crystal, symmetry, theory, ΔE_f [eV per atom]
CaCuNiTe3, P3m1, r2SCAN, -0.53